{"compound": "wurtzite manganese(II) oxide", "space_group": "P6₃mc, #186", "method": "r2SCAN meta-GGA", "net magnetic moment μ [μ_B/atom]": 0.00}
{"compound": "HgNb₂O₆", "space_group": "C2/m, #12", "method": "r2SCAN meta-GGA", "net magnetic moment μ [μ_B/atom]": 0.00}
{"compound": "orthorhombic BaSi2", "space_group": "Pnma", "method": "r²SCAN+rVV10", "net magnetic moment μ [μ_B/atom]": 0.00}
{"compound": "BeCdSi₂As₄", "space_group": "I4̄, #82", "method": "r2SCAN meta-GGA", "net magnetic moment μ [μ_B/atom]": 0.00}
{"compound": "Ti6Ga2C", "space_group": "Fm-3m", "method": "r2SCAN meta-GGA", "net magnetic moment μ [μ_B/atom]": 0.33}
{"compound": "hexagonal osmium monoboride", "method": "r2SCAN meta-GGA", "net magnetic moment μ [μ_B/atom]": 0.00}
{"compound": "CeNi₂Sn₂", "space_group": "P4/nmm, #129", "method": "r2SCAN meta-GGA", "net magnetic moment μ [μ_B/atom]": 0.00}
{"compound": "GdYAl", "space_group": "Pnma, #62", "method": "r2SCAN meta-GGA", "remark": "the magnetic order is undecided", "net magnetic moment μ [μ_B/atom]": 2.65}